When a neutral Ti vacancy in ZrTiN2 (P4/mmm) (32-atom cell, from the pure elements) is calculated with SevenNet-l3i5 (machine-learned potential), the defect formation energy is 2.82 eV.
We ran MACE-MPA-0 (machine-learned potential) on a neutral phosphorus-on-aluminum antisite defect (P_Al) (3-fold site) in Al2NP (R3m) (28-site supercell, all Δμ = 0 relative to the elemental phases) and found that its defect formation energy is 3.04 eV.
We ran r2SCAN+D3(BJ)-ATM on a neutral vacancy on the tellurium sublattice (V_Te) (next to 2 Al, 1 Ga and 1 In) in AlIn3Ga2Te4S4 (Pm) (28-site supercell, all Δμ = 0 relative to the elemental phases) (remark: doubtful: it includes the strain energy of another functional's geometry) and found that its defect formation energy is 0.84 eV.
We ran r²SCAN on a neutral silicon self-interstitial (Si_i) in GeSi4 (R3m) (30-atom cell, Ge-rich growth conditions) (remark: doubtful: it includes the strain energy of another functional's geometry) and found that its defect formation energy is 4.16 eV.
When a neutral vacancy on the oxygen sublattice (V_O) in cubic perovskite SrTiO3 (40-site supercell, all Δμ = 0 relative to the elemental phases) is calculated with PBEsol, the defect formation energy is 5.39 eV.
We ran rev-vdW-DF2 on a neutral vacancy on the tellurium sublattice (V_Te) (next to 3 As) in Ge2SbAsTe5 (P3m1) (36-site supercell, all Δμ = 0 relative to the elemental phases) and found that its defect formation energy is 1.47 eV.
When a neutral vacancy on the indium sublattice (V_In) in In3GaAs4 (P-43m) (32-site supercell, all Δμ = 0 relative to the elemental phases) is calculated with MACE-MPA-0 (machine-learned potential), the defect formation energy is 1.87 eV.
When a neutral vacancy on the zirconium sublattice (V_Zr) (site 1 of 2) in HfZr3O8 (Pmm2) (24-site supercell, all Δμ = 0 relative to the elemental phases) is calculated with SevenNet-0 (machine-learned potential), the defect formation energy is 15.21 eV.